DFT results

According to TASK, V_O + H near the interface of o-HfO$_2$(100) on amorphous SiO$_2$ (0.3 Å into the orthorhombic HfO2 from interface 1) (remark: one site in one model; a metastable level in HSE06; the passivant doesn't stay bonded at the defect; includes a wider rearrangement of the stack; its depth differs with its charge; the same calculation in HSE06 missed its lab check) has a transition level above valence band of orthorhombic HfO2 (0/-1) of 2.63 eV.
At the HSE06 hybrid DFT level, a missing oxygen atom near the interface of o-HfO$_2$(100) on a-Al$_2$O$_3$ (0.1 Å into the amorphous Al2O3 from interface 2, at a site bonded to 2 Al + 2 Hf) (remark: one site in one model; a metastable level; a lower structure may be missing; this method missed its lab check) shows a transition level above valence band of orthorhombic HfO2 (+2/+1) of 4.40 eV, a transition level below conduction band of orthorhombic HfO2 (+2/+1) of 1.63 eV, a transition level above valence band of amorphous Al2O3 (+2/+1) of 3.91 eV and a transition level below conduction band of amorphous Al2O3 (+2/+1) of 1.53 eV.